At the DFT-r2SCAN level, orthorhombic KTlPb₂I₆ (space group Amm2, No. 38) (periodic 1/1 multilayer) shows a mean distance from K to its 8 nearest neighbours of 3.730 Å.
At the SevenNet-0 (machine-learned potential) level, MoWN2 (space group P3m1) (2 + 2 superlattice) shows a shear modulus (Hill average) of 108.7 GPa, a Young's modulus (Hill average) of 296.1 GPa and a highest zone-centre vibration of the computed cell of 593.1 cm⁻¹.
According to HSE06+D3(BJ), a 2D sheet of BiSbSe₃ (180°-twisted bilayer, Se-on-Se stacking) (remark: doubtful) has an ionization energy of 5.69 eV.
According to DFT-PBEsol, orthorhombic MgCdSeS (space group I2₁2₁2₁, No. 24) (periodic 1/1 multilayer) has a formation energy of -0.95 eV per atom.